First-principles data

We ran PBEsol on an Al-on-Ge substitution (next to 4 Cu and 4 V) in tetragonal ZrVCu2Ge4 (P4mm) (site fraction 1/16) and found that its substitution energy E_sub is -0.04 eV.
When the (110) surface of V5Al4 (I4/mmm) (6.1 Å film) is calculated with HSE06 (remark: doubtful: it includes the strain energy of another functional's geometry), the surface formation energy is 1.89 J/m2.
When orthorhombic Lu2Pt (Pnma) is calculated with N12 (remark: doubtful: it includes the strain energy of another functional's geometry), the E_form is -0.87 eV per atom.
We ran PBEsol on the (11-20) facet of rhombohedral MnFe3Co3 (R3m) (t_film = 4.9 Å) (remark: doubtful) and found that its DOS within ~0.2 eV of E_F is 1.157 states/eV per atom, its near-E_F spin polarization is -43.86 % and its highest spin magnetic moment among all atomic sites is 2.858 μ_B.